(2×2)-O_fcc/Ir(111) at θ_O = 0.25, surface Ir atom (bonded to H and 9 Ir; 1.2 Å below the adsorbate-free surface's top heavy atom) beside reacted HCHO (split into CHO (on Ir and O) and H (on Ir)), θ = 0.98 nm⁻²; RPBE ΔSCF on r2SCAN+rVV10 geometries (remark: other products may be lower); iridium 4f7/2 electron binding energy below the Fermi level after calibration against a single experimental peak 60.68 eV; Ir 4f7/2 core-level shift with respect to the substrate line -0.13 eV